First-principles data

Calculations on the hydrogen–tin complex ($\mathrm{H_{i}}$–$\mathrm{Sn_{Si}}$) in alpha-quartz SiO$_2$ (charge +1, C1 symmetry, local vibrational mode: the highest of 2, mainly a stretch of O-H) with DFT-r2SCAN yield a mode kinetic energy fraction on the defect H of 0.94, a mode kinetic energy fraction on O at 0.99 Å from the defect's H of 0.06 and an angle between the c axis and the displacement of the defect H atom of 80 deg.
With optB88-vdW//rev-vdW-DF2, we obtain for Ru(CH2CHCHCH2)(PhEt) adsorbed on Ru(0001) (PhEt: ethylbenzene) (remark: the same calculation in rev-vdW-DF2 missed its lab check) an energy of adsorption (negative = exothermic) of -3.26 eV and an E$_f$ [reference phases: Ru(s), CH$_4$(g), H$_2$(g)] of 9.77 eV.
With TASK on r²SCAN+rVV10 geometries, we obtain for a wurtzite AlN(0001) capacitor with shorted RhAl(110) electrodes (8 cation layers thick, CsCl-type RhAl strained to match the film, abrupt interfaces, single domain) (remark: the same calculation in HSE06 missed its lab check; the electrode is strained by up to 6.4%; sensitive to the k-mesh) an electron barrier height for polarization directed away from the interface of 3.94 eV, a Φ$_n$ (P pointing toward the interface) of 3.80 eV, a Φ$_p$ (P pointing away from the interface) of 2.06 eV and a hole barrier height for polarization directed toward the interface of 2.20 eV.
With DFT-r2SCAN, we obtain for interstitial B at the Σ7 (321)[-111] symmetric tilt grain boundary in CsCl-type RuAl (number of solute atoms per unit GB area = 3.0 nm⁻²) (remark: the solute changed the boundary's structure) a nearest-neighbour B–Ru spacing (minimum) of 2.14 angstrom, a nearest-neighbour B–Al spacing (minimum) of 2.18 angstrom, a Bader charge q$_B$ of the B impurity of -0.91 e and an expansion normal to the boundary relative to the clean boundary of 0.19 angstrom.
Calculations on a Zn atom (bonded to 4 O; 3.50 Å from the defect) at interstitial H (charge -1; as a hydroxyl; nearest metals Zn at 2.7 Å, In at 2.7 Å, In at 2.8 Å, Zn at 2.8 Å and In at 3.0 Å) in amorphous In-Zn oxide (In:Zn = 1:1) with DFT-r2SCAN (remark: such values missed their lab check; a learned potential made the glass; it may ionize in a larger cell; metals trap two of the electrons, and in HSE06 such forms are almost never as stable as charge +1; includes a lasting rearrangement of the glass; the sign means little, as η is near 1) yield a ⁶⁷Zn NQCC (C_Q) of 21.8 MHz and an asymmetry parameter of the nuclear quadrupole interaction of 0.96.
Calculations on the migration of a substitutional Fe impurity atom into a neighboring V_Ta in cubic Ta (No. 229) (2.86 Å hop along (0.5, 0.5, 0.5) in fractional coordinates) with RPBE + a wind-force scattering model (remark: the same calculation in r2SCAN missed its lab check; its sign is often wrong in transition metals) yield an electron-wind coefficient K = Z*$_{wind}$ ρ for current along the jump (negative for a push along the electron flow) of 92 μΩ cm.
Calculations on pseudomorphic V on Ni(111) (1 monolayer) with r²SCAN+rVV10 yield an E$_{vac}$ − E$_F$ of 5.75 eV, a shortest distance between the first layer and substrate Ni atoms of 2.52 angstrom, a Bader charge per atom in the first layer of 0.29 e, a magnitude of the topmost atomic layer's Hirshfeld magnetic moment per atom (spin only) of 0.08 μB and a top-layer d-band center, ε$_d$ − E$_F$ of 0.63 eV.
Calculations on the gas-phase oxidative addition CoCp(CO) + NH3 → CoH(NH2)Cp(CO) with transition-state theory with Eckart tunneling on ωB97M-V//ωB97X-D3(BJ) (remark: this method missed its lab check on rates; needs a change of spin, so may be far slower; may be far slower at low pressure) yield a log10 of the high-pressure-limit rate constant (cm³ molecule⁻¹ s⁻¹) for the singlet pathway at 100 °C of -29.4, a log10 of the high-pressure-limit rate constant (cm³ molecule⁻¹ s⁻¹) for the singlet pathway at 200 °C of -26.2, a log10 of the high-pressure-limit rate constant (cm³ molecule⁻¹ s⁻¹) for the singlet pathway at 300 °C of -24.1 and a log10 of the high-pressure-limit rate constant (cm³ molecule⁻¹ s⁻¹) for the singlet pathway at 400 °C of -22.6.
With HSE06 on r²SCAN geometries, we obtain for a 3C-SiC crystal (F-43m) with 3.0×10²¹ antimony atoms per cubic centimeter incorporated on 6.25% of its silicon sites (periodic dopants in charge state q = 0, undoped lattice parameters from r2SCAN, w/o SOC) (remark: this method missed its lab check) a m*$_e$,opt of the undoped host in the RBA at matched carrier density of 0.402 m₀ and an unscreened ħω_p (undoped host, rigid bands, same electron concentration) of 3.22 eV.
Calculations on the gas-phase dissociation AuF → Au + F with B2GP-PLYP-D3(BJ)//ωB97X-D3(BJ) (remark: not checked against measurements) yield a BDE at 0 K of 2.91 eV.
With DFT-HSE06, we obtain for rhenium on the zirconium site (ReZr) in tetragonal ZrO$_2$ (Δμ$_i$ = 0 for all elements, relative to the elemental phases) (remark: a hybrid suits this metal reservoir poorly; not checked against measurements) an energy of formation for net charge -1 with the electron chemical potential at the VBM of 12.88 eV.
With r²SCAN+rVV10, we obtain for trisilylamine adsorbed on chlorinated monoclinic HfO2(-111), with 2.3 terminal Cl and 6.9 bridging Cl per nm² (coverage 0.76 per nm², intact) a shortest non-bonded adsorbate Si to surface Cl distance of 3.60 angstrom.
With B2GP-PLYP-D3(BJ)//ωB97X-D3(BJ), we obtain for the CF$_2$C(O)OH + F⁻ channel of DEA to gaseous CF$_3$COOH (parent molecule: trifluoroacetic acid) (remark: not checked against measurements) an E$_{th}$ (thermochemical, 0 K) of 1.60 eV.
Calculations on interstitial O atom in the vicinity of the a-HfO$_2$/a-InGaZnO$_4$ interface (in amorphous HfO$_2$, 3.9 Å away from interface 1, relaxed coordination 3 × Hf + 1 × O in charge state +2 and 3 × Hf in charge state -2) with DFT-HSE06 (remark: one site in one model; the glass itself may hold the carrier; includes a wider rearrangement of the stack; the defect moves or rebonds away from this site; not converged with the cell's size; its depth differs with its charge; this method missed its lab check) yield a (+1/-2) charge transition level above the VBM of amorphous InGaZnO$_4$ of 1.85 eV, a conduction band minimum of amorphous InGaZnO$_4$ minus the (+1/-2) charge transition level of 0.78 eV, a (+1/-2) charge transition level above the VBM of amorphous HfO$_2$ of 1.48 eV and a conduction band minimum of amorphous HfO$_2$ minus the (+1/-2) charge transition level of 4.07 eV.
Calculations on cyclo[CH(O)CH$_2$CH$_2$CHCHCH](ads) on Rh(111) with optB88-vdW//rev-vdW-DF2 (remark: the same calculation in rev-vdW-DF2 missed its lab check) yield a formation energy E$_f$ with respect to gaseous H$_2$O, CH$_4$ and H$_2$ of 4.81 eV.
With B2GP-PLYP-D3(BJ)//ωB97X-D3(BJ), we obtain for gaseous GaCl2I (name: dichloroiodogallium) a vertical ionization potential of 10.23 eV.
With RPBE on rescaled r²SCAN geometries, we obtain for a free-standing 0.57 nm diameter [010] nanowire of Ni2Si (Pnma) (9 atoms per repeat, as Ni6Si3) a density of states at the Fermi level of 0.681 states/(eV atom).
Calculations on the molybdenum (321) surface with adsorbed SiH (lateral cell area: 1.11 nm²) with RPBE//rev-vdW-DF2 (remark: at best metastable in rev-vdW-DF2) yield an average formation energy per adsorbate at a coverage of 16.2 nm⁻², relative to gas-phase SiH$_4$ and H$_2$ of -0.51 eV.
Calculations on the aqueous cleavage of the Si-O bond of Si(CH3)3-OSi(OH)3 (a cluster model of a silylated oxide or low-k film) by water (helped by H2SO4) (with 3 extra waters treated explicitly, 1 mol L⁻¹ preassembled etchant, direct pathway involving no adduct) with PBE0-D3(BJ)/SMD//B3LYP-D4 (remark: this method missed its lab check; the change with temperature is unreliable) yield a log10 of the per-bond transition state theory rate in s⁻¹ at 80 °C with 1 M preformed etchant complex of -2.1 and a log10 of the per-bond transition state theory rate in s⁻¹ at 160 °C with 1 M preformed etchant complex of -1.0.
With transition-state theory on optB88-vdW//r²SCAN+rVV10, we obtain for the reaction [C6H13S]* + HfCp(NMe2)3 → NMe2* + [C6H13S]Hf(C5H5)(NMe2)2 (HfCp(NMe2)3 = (cyclopentadienyl)tris(dimethylamido)hafnium) at a full inhibitor layer of hexanethiol (bound by HexSH → C6H13S* + ½ H2; 6.1 per nm²) on clean (111) facet of Cu (1.48 nm² supercell, gas pressure 10 Pa) (remark: not checked against measurements; a structure isn't fully relaxed; a surface atom is drawn up, over an unknown barrier; from a constrained structure, not a true saddle; with estimated vibrations) an Arrhenius activation energy of the surface reaction starting from the adsorbed state at 250 °C of 3.02 eV, a log10 of the first-order rate constant for reaction of the adsorbed species, in s⁻¹, at 250 °C of -16.4 and a base-10 logarithm of the reactive sticking coefficient, 250 °C of -30.2.
With scalar-relativistic Hartree-Fock, we obtain for an isolated Ta⁰–Tl⁰ atom pair (lowest electronic state found, classical scattering, repulsive part of the potential, vs. center-of-mass energy) (remark: not checked against measurements) a σ$_m$ at 100 eV of 5.95 Å², a σ$_m$ at 300 eV of 3.84 Å², a σ$_m$ at 1000 eV of 2.26 Å² and a σ$_m$ at 3000 eV of 1.32 Å².
With PBE0-D3(BJ)/SMD//B3LYP-D4 with no outer waters, we obtain for the reaction [VO(O$_2$)$_2$(H$_2$O)]⁻ + H$_2$O$_2$ ⇌ [VO(H$_2$O$_2$)(O$_2$)$_2$]⁻ + H$_2$O in aqueous solution (ligand, in any protonation state: peroxide) (remark: not checked against measurements, and ωB97M-V/SMD's mean absolute error on binding constants is 8.1 log units) a log K at 25 °C of -4.0.
Calculations on the gas-phase reaction TaI → Ta + I with a collision-limit estimate on ωB97M-V//PBE0-D3(BJ) (remark: not checked against measurements; spin-orbit coupling is treated only roughly; a ground state's spin is unsure) yield a maximum possible log10 k∞ at 200 °C, k∞ in s⁻¹ of -11.4, a maximum possible log10 k∞ at 300 °C, k∞ in s⁻¹ of -6.9 and a maximum possible log10 k∞ at 400 °C, k∞ in s⁻¹ of -3.7.
Calculations on antipolar Pbca-Hf$_{0.5}$Zr$_{0.5}$O$_2$ with 6.25% of the host cations replaced by lanthanum and 1.56% of the oxygen sites left vacant to compensate (zero stress, one Hf$_{15}$Zr$_{15}$La$_2$O$_{63}$ special quasirandom structure (SQS)) with r²SCAN+rVV10 yield an ECN(La) of 6.5, an average bond length l$_{av}$ of La of 2.388 angstrom, an ECN(Hf) of 6.8, an average bond length l$_{av}$ of Hf of 2.134 angstrom, an ECN(Zr) of 6.6 and an average bond length l$_{av}$ of Zr of 2.146 angstrom.